DFT results

1. an extra Br atom in amorphous MoN, in one cell, at the most stable site, with nearby atoms Mo 2.51, Mo 2.52, Mo 2.60, N 2.64, Mo 2.67, N 2.72 Å away, without zero-point energy: RPBE on rescaled r2SCAN geometries (remark: not checked against measurements; a most stable site has a host atom moved to another place, and a lower one may have been missed; a learned potential made the glass) solution energy per atom at the energetically most favourable site, relative to Br2(g) 1.33 eV
2. additional Cl atom in a-Ru70Ta30, in one cell, at the most stable site, with nearby atoms Ru 2.34, Ru 2.38, Ta 2.46, Ta 2.49, Ru 2.84 Å away, without zero-point energy: RPBE on rescaled r2SCAN geometries (remark: not checked against measurements; a learned potential made the glass) solution energy per atom at the energetically most favourable site, relative to Cl2(g) 0.94 eV